* Sc5Pd4Pt5ZnSn4 (I-4), (120) surface: DFT-r2SCAN work function 4.05 eV
* Ti2Mo2N5 (C2/m), (103) surface: DFT-r2SCAN work function 3.87 eV
* C54 RuAl2(001) surface: DFT-r2SCAN work function 4.55 eV
* TiRhSi(102) surface (Pnma, no. 62): DFT-r2SCAN work function 4.03 eV
* Hf2CI2(10-1) surface (P21/m, no. 11): r²SCAN+rVV10 work function 3.99 eV
* AcNiGa(001) surface (P4/nmm, no. 129), without spin polarization: DFT-r2SCAN work function 2.13 eV
* RaPdSi(001) surface (Pnma, no. 62): DFT-r2SCAN work function 2.28 eV
* Nb3W2Si3C (C2/m), (10-1) surface: r²SCAN+rVV10 work function 4.48 eV
* Zr2BS MAX phase(10-12) surface: DFT-r2SCAN work function 2.88 eV
* IrSn3(401) surface (Cmce, no. 64): DFT-r2SCAN work function 4.52 eV
* La2NS (P63/mmc), (11-28) surface: DFT-r2SCAN work function 2.17 eV
* Ti2MnRu3Si2 (P-4m2), (112) surface: DFT-r2SCAN work function 4.42 eV
* La5Bi3 (P63/mcm), (11-22) surface: r²SCAN+rVV10 work function 2.99 eV
* CsIn2GaTh3Te3(001) surface (Immm, no. 71): r²SCAN+rVV10 work function 0.75 eV
* Nb2N3(001) surface (P-4m2, no. 115): DFT-r2SCAN work function 5.29 eV
* Pt2B(0001) surface (P-3m1, no. 164): vdW-DF-cx work function 5.44 eV
* ZrCuSi(201) surface (Pnma, no. 62): DFT-r2SCAN work function 3.87 eV
* BaMgSn (P4/nmm), (001) surface: DFT-PBEsol work function 1.95 eV
* MgHf4N2S4(11-1) surface (P2/m, no. 10): DFT-r2SCAN work function 3.92 eV
* LuNiIn2(112) surface (Cmcm, no. 63), without spin polarization: DFT-r2SCAN work function 4.13 eV
* Pd6Hg2B(110) surface (Fm-3m, no. 225): DFT-r2SCAN work function 4.36 eV
* PdBi(21-30) surface (P63/mmc, no. 194): r²SCAN+rVV10 work function 4.39 eV
* Ru2Nb3O10 (P42/mnm), (110) surface: DFT-r2SCAN work function 5.42 eV
* Cu2SiO3(10-10) surface (P63/mmc, no. 194): DFT-r2SCAN work function 5.70 eV